{"compound": "stannite Cu₂HgSiTe₄", "space_group": "No. 121", "system": "palladium-on-mercury substitution (Pd(Hg)), 1 out of 4", "method": "r2SCAN+D3(BJ)", "computed HOMO-LUMO energy gap ΔEHL [eV]": 0.000}
{"compound": "Ag", "space_group": "Fm-3m", "system": "(311) surface, 15.9 Å film", "method": "BLYP", "remark": "doubtful", "work function [eV]": 4.1, "expt.": "Ag (Fm-3m): work function 4.3 eV (approximate)"}
{"compound": "Hf2ZrIrN", "space_group": "Cmcm", "system": "Ru substituting for Ir, 1 in 6", "method": "DFT-r2SCAN", "cell length a [Å]": 3.251, "b [Å]": 11.49, "unit-cell parameter c [Å]": 8.835, "avg. dopant–NN distance (6 neighbors) [Å]": 2.729, "relative change in volume per atom [%]": -0.193}
{"compound": "tetragonal ordered Fe₃Ge₀.₅Si₀.₅", "space_group": "No. 123", "system": "neutral carbon at an interstitial site (Cᵢ), 32-atom simulation cell", "method": "DFT-r2SCAN", "electronic density of states near the Fermi level (within about 0.4 eV) [states/eV per atom]": 0.592, "spin polarization near EF [%]": -19.77, "total spin moment ms of the cell [μB]": 54.64, "largest single-site spin moment (m_max) [μB]": 2.537}
{"compound": "tetragonal YAuO", "space_group": "No. 129", "system": "tantalum-on-yttrium substitution (Ta(Y)), 1 out of 8", "method": "DFT-HSE06", "computed HOMO-LUMO energy gap ΔEHL [eV]": 0.000}
{"compound": "trigonal Sn₂PtSe₆", "space_group": "No. 162", "system": "phosphorus-on-selenium substitution (P(Se)), 1 out of 18", "method": "r2SCAN+rVV10", "cell length a [Å]": 6.556, "unit-cell parameter c [Å]": 6.008, "avg. dopant–NN distance (3 neighbors) [Å]": 2.517, "relative change in volume per atom [%]": -1.438}
{"compound": "trigonal Ti₂Ge", "space_group": "No. 157", "system": "silicon-on-germanium substitution (Si(Ge)) (site 1 of 2), 1 out of 9", "method": "DFT-PBEsol", "substitution energy [eV]": -0.3}
{"compound": "rhombohedral Sn₃PS₄F₃", "space_group": "No. 146", "system": "neutral tin-on-sulfur antisite defect (Sn(S)) (site 2 of 2), 33 atoms per supercell, pure elements as reference", "method": "BEEF-vdW", "remark": "doubtful: it includes the strain energy of another functional's geometry", "formation energy E_f [eV]": 2.2}
{"compound": "monoclinic Pt₂Co₅Al₇", "space_group": "No. 10", "method": "DFT-PBEsol", "electronic density of states near the Fermi level (within about 0.4 eV) [states/eV per atom]": 0.461, "spin polarization near EF [%]": 20.63, "largest single-site spin moment (m_max) [μB]": 0.611}
{"compound": "scheelite SrWO4", "space_group": "I41/a", "system": "(101) surface, 14.8 Å film", "method": "DFT-r2SCAN", "electron affinity χ [eV]": 1.0}
{"compound": "V4C3", "space_group": "R-3m", "system": "(11-20) surface, 4.3 Å film", "method": "DFT-HSE06", "remark": "doubtful: it includes the strain energy of another functional's geometry", "surface energy per unit area [J/m²]": 3.4}
{"compound": "GeS2", "space_group": "Fdd2", "system": "Ir substituting for Ge (site 1 of 2), 16.7% Ir", "method": "DFT-HSE06", "cell length a [Å]": 10.62, "b [Å]": 23.13, "unit-cell parameter c [Å]": 8.782, "avg. dopant–NN distance (4 neighbors) [Å]": 2.279, "relative change in volume per atom [%]": 3.402}
{"compound": "monoclinic Li₃H₃N₂", "space_group": "No. 6", "method": "mBJ", "computed width of the largest electronic gap close to EF [eV]": 3.709, "computed HOMO-LUMO energy gap ΔEHL [eV]": 3.709}
{"compound": "orthorhombic Ca₂SnO₄", "space_group": "No. 55", "system": "hafnium-on-tin substitution (Hf(Sn)), 1 out of 4", "method": "HISS", "computed width of the largest electronic gap close to EF [eV]": 5.598, "computed HOMO-LUMO energy gap ΔEHL [eV]": 5.598, "expt.": "undoped Ca2SnO4 (Pbam): band gap 5.05 eV"}
{"compound": "Cu2STe", "space_group": "I-42d", "system": "(110) surface, 3.9 Å film", "method": "PBEsol+DMFT", "largest local d moment surviving at long times in the paramagnet [μB]": 0.031, "maximum equal-time d-shell moment [μB]": 0.417, "ratio of the quasiparticle effective mass to the band mass": 1.007}
{"compound": "Ga3Al2N2P3", "space_group": "Cm", "system": "(010) surface, 7.1 Å film", "method": "DFT-r2SCAN", "electron affinity χ [eV]": 3.6}
{"compound": "Cd3ZnSe4", "space_group": "Pm", "system": "neutral Se vacancy (site 1 of 4), 32-atom cell", "method": "DFT-PBEsol", "computed width of the largest electronic gap close to EF [eV]": 1.329, "computed HOMO-LUMO energy gap ΔEHL [eV]": 1.329}
{"compound": "monoclinic ordered Cd₀.₅Hg₀.₃₇₅Zn₀.₁₂₅S", "space_group": "No. 6", "system": "neutral mercury-on-cadmium antisite defect (Hg(Cd)) (site 3 of 4), 32 atoms per supercell, pure elements as reference", "method": "MACE-MPA-0 (machine-learned potential)", "formation energy E_f [eV]": 1.0}
{"compound": "tetragonal ordered SrMg₀.₅Zn₀.₅Bi₂", "space_group": "No. 119", "method": "DFT-r2SCAN", "mean atomic volume [Å3/atom]": 31}
{"compound": "cubic Gd₄RhIn", "space_group": "No. 216", "method": "DFT-PBEsol", "K0 [GPa]": 63}
{"compound": "tetragonal FePt₂Ni", "space_group": "No. 119", "system": "(100) facet, 3.7 Å thick layer", "method": "r2SCAN+rVV10", "remark": "doubtful", "spin polarization near EF [%]": -55.25}
{"compound": "orthorhombic YTaO₄", "space_group": "No. 31", "system": "(110) facet, 9.7 Å thick layer", "method": "SevenNet-l3i5 (machine-learned potential)", "remark": "doubtful: the cells may differ in a second way, such as a distortion that only some of them made, so their differences needn't come from the stated change", "surface energy per unit area [J/m²]": 0.7}
{"compound": "MgAgZn2", "space_group": "I-4m2", "system": "(100) surface, 8.2 Å film", "method": "DFT-r2SCAN", "mean NN distance [Å]": 2.644, "distance between the top and bottom atomic planes of the slab [Å]": 7.163, "closest atom–atom distance [Å]": 2.504}
{"compound": "tetragonal ordered Na₀.₂₅Li₀.₇₅BeSb", "space_group": "No. 107", "method": "PET-OMAD-S (machine-learned potential)", "K0 [GPa]": 42}